DFT results

Ta3Mn2Fe (space group P4/mmm, no. 123)
functional: r2SCAN
absolute value of the spin moment μ_S at the Fe site (SOC included): 1.46 μ_B
net spin moment μ_S from a spin-orbit calculation: 0.81 μB per formula unit

Cu3SbSe4 (space group I-42m, no. 121)
functional: r2SCAN
Cu 3d electron count per atom (filled states): 9.7
DOS-weighted average of E − E_F over occupied Cu 3d states: -2.31 eV
Sb 5s electron count per atom (filled states): 1.7
DOS-weighted average of E − E_F over occupied Sb 5s states: -10.34 eV
Sb 5p electron count per atom (filled states): 2.6
Se 4p electron count per atom (filled states): 4.7

NaNpO2(CO3) (space group Pmn21)
functional: HSE06
computed band gap: 3.98 eV

Sr2FeO3I (space group P4/nmm)
functional: r2SCAN+U+rVV10
average partial charge on strontium by Bader partitioning: 1.57 e
average partial charge on iron by Bader partitioning: 1.78 e
average partial charge on oxygen by Bader partitioning: -1.39 e
average partial charge on iodine by Bader partitioning: -0.74 e